Within r²SCAN+rVV10, a random solid solution of Hf₀.₆₁₉W₀.₃₈₁Se₂ (P3̄m1, no. 164) is found to have a mixing enthalpy ΔH_mix of 19.2 meV per atom, an interaction parameter Ω of 0.244 eV per shared site, a net spin moment ms of 0.06 μB per atom, a mass per unit volume of 7.95 g cm⁻³ and a relative volume deviation from Vegard's law of 0.3 %.
A random alloy of Zn2MoO4(Se0.7Te0.3O3) (P21) was studied in r²SCAN, where its mixing enthalpy ΔH_mix equals -0.5 meV per atom, its interaction parameter Ω equals -0.026 eV per shared site, its mass per unit volume equals 4.67 g cm⁻³ and its relative volume deviation from Vegard's law equals 0.0 %.